monoclinic Bi2SeTe2 (Cm) by DFT (LDA) (remark: doubtful: it includes the strain energy of another functional's geometry) => formation energy -0.15 eV/atom; vs experiment: Bi2SeTe2 (R-3m): formation enthalpy -112 kJ/mol
cubic ordered Cs0.5Rb0.5CdF3 (Fm-3m), +2% strain applied along the [111] axis by PET-OMat-S (machine-learned potential) => energy relative to the unstrained cell 1.143 meV/atom, uniaxial stress, positive in tension 0.990 GPa